1. Mn5Ir2PtTe2 (space group P4/nmm), transition: Néel: PBE force theorem, mean field mean-field T_N from force-theorem exchange parameters 1133 K